Q: What does DFT (r2SCAN) give for a Zn atom (bonded to 4 O; 3.22 Å from the defect) at an O vacancy (charge +2; the missing O was bonded to 4 Zn; nearest metals Zn at 1.9 Å, Zn at 2.0 Å, Zn at 2.1 Å, Zn at 2.5 Å and Zn at 2.9 Å) in a-In-Zn-O (cation ratio In:Zn = 1:5) (remark: not checked against measurements; a learned potential made the glass; without the cell's charged background, about 0.2 eV higher per unit of positive charge; with the core hole its sign may differ)?
A: The initial-state Zn 1s binding-energy shift (relative to its element's mean in the defect-free film) is 0.09 eV and the initial-state Zn 1s binding-energy shift (relative to the same atom without the defect) is 0.01 eV.

Q: What does DFT (r2SCAN) give for a Zn atom (bonded to 5 O; to 4 O without the defect; 1.64 Å from the defect) at an O vacancy (charge +2; the missing O was bonded to 2 Ga and 1 Zn; nearest metals Zn at 1.6 Å, Ga at 2.4 Å, Ga at 2.7 Å, Zn at 3.5 Å and Ga at 3.5 Å) in amorphous In-Ga-Zn oxide (In:Ga:Zn = 2:3:1) (remark: not checked against measurements; a learned potential made the glass; without the cell's charged background, about 0.2 eV higher per unit of positive charge; with the core hole its sign may differ)?
A: The initial-state Zn 1s binding-energy shift (relative to its element's mean in the defect-free film) is -0.05 eV and the initial-state Zn 1s binding-energy shift (relative to the same atom without the defect) is 0.14 eV.

Q: What does DFT (r2SCAN) give for a Zn atom (bonded to 4 O; 3.12 Å from the defect) at interstitial H (charge -1; as a hydroxyl; nearest metals Ga at 2.3 Å, Zn at 2.4 Å, Zn at 2.5 Å, Zn at 2.6 Å and Zn at 2.6 Å) in amorphous In-Ga-Zn-O (In:Ga:Zn = 1:3:6) (remark: not checked against measurements; a learned potential made the glass; metals trap two of the electrons, and in HSE06 such forms are almost never as stable as charge +1; includes a lasting rearrangement of the glass; without the cell's charged background, about 0.2 eV higher per unit of positive charge; with the core hole its sign may differ)?
A: The initial-state Zn 1s binding-energy shift (relative to its element's mean in the defect-free film) is -0.34 eV and the initial-state Zn 1s binding-energy shift (relative to the same atom without the defect) is -0.22 eV.

Task: estimate the DFT (r2SCAN) result for a Zn atom (bonded to 4 O and 1 H; to 4 O without the defect; 1.68 Å from the defect) at an O vacancy holding two H (charge 0; as two H on metals; the missing O was bonded to 2 Ga and 1 Zn; nearest metals Ga at 1.8 Å, Zn at 2.0 Å, Zn at 2.5 Å, Zn at 2.6 Å and Zn at 3.5 Å) in a-Ga-Zn-O (cation ratio Ga:Zn = 1:2) (remark: not checked against measurements; a learned potential made the glass; includes a lasting rearrangement of the glass; with the core hole its sign may differ).
Answer: initial-state Zn 1s binding-energy shift (relative to its element's mean in the defect-free film) 0.47 eV and initial-state Zn 1s binding-energy shift (relative to the same atom without the defect) 0.29 eV